Calculated properties

Sr6V9O2S22 (#2) by r2SCAN → μ_0M_s 0.16 T
SrCo2Ga2 (#70) by r2SCAN → electric field gradient (EFG) V_zz at strontium nuclei -4.65 ×10²¹ V/m², η of the EFG at Sr 0.85, Sr quadrupolar coupling magnitude 34.3 MHz, highest Sr NQR frequency 5.36 MHz, electric field gradient (EFG) V_zz at cobalt nuclei -5.19 ×10²¹ V/m², η of the EFG at Co 0.42
Ca3Zr2O7 (#63) by r2SCAN → energy separation ΔE to the next valence band 0.01 eV
huntite-type GdGa3(BO3)4 by r2SCAN → in-plane (ab) hole effective mass 4.0 m₀, hole eff. mass (c direction) 13 m₀
MgZr2Pt9 (#123) by r2SCAN → elastic stiffness C11 326 GPa, elastic stiffness C12 175 GPa, elastic stiffness C13 179 GPa, elastic stiffness C33 323 GPa, elastic stiffness C44 121 GPa, elastic stiffness C66 118 GPa
Ir2NbGa (#123) by r2SCAN → real dielectric function ε_1(633 nm) 11, imaginary permittivity ε″ at 633 nm 20
K2Np2PuSe6 (#12) by r2SCAN+rVV10 → magnetic moment 1.09 μB/atom
Hf2Al3Si2 (C2/m) by r2SCAN → shortest Si–Si distance 2.34 angstrom, Al–Si nearest-neighbor distance 2.52 angstrom, Hf–Si nearest-neighbor distance 2.68 angstrom
Cs7SbH2Br2 (#44) by r2SCAN+rVV10 → Cs–H nearest-neighbor distance 2.89 angstrom, Cs–Br nearest-neighbor distance 3.40 angstrom, Cs–Sb nearest-neighbor distance 4.09 angstrom
Na3PuBr6 (#146) by r2SCAN+U → atomic volume 31.8 Å³/atom
Sc3Zr2Bi3 (#193) by r2SCAN → electric field gradient (EFG) V_zz at scandium nuclei -1.94 ×10²¹ V/m², η of the EFG at Sc 0.22, Sc quadrupolar coupling magnitude 10.3 MHz, highest Sc NQR frequency 2.20 MHz, electric field gradient (EFG) V_zz at zirconium nuclei -1.45 ×10²¹ V/m², η of the EFG at Zr 0.00
Mg2CrBr6 (C2/m) by r2SCAN+U+rVV10 → atomic volume 26.5 Å³/atom